Calculations on the reaction O-H* + AlMe3 → O-AlMe2* + CH4 (AlMe3 = trimethylaluminium) at a full inhibitor layer of acetic acid (bound by AcOH + OH* → C2H3O2* + H2O; 3.4 per nm²), less one molecule per cell, on amorphous SiO2 with 4.1 OH per nm² (1.45 nm² cell, gas at 10 Pa) with transition-state theory on r²SCAN+rVV10 (remark: not checked against measurements; one patch of a glass that a learned potential made; the slab has a lower form; with estimated vibrations) yield a log10 of the rate constant of desorption of the gaseous product in s⁻¹ (250 °C) of 12.5 and a log10 of the reaction probability per collision (250 °C) of -1.3.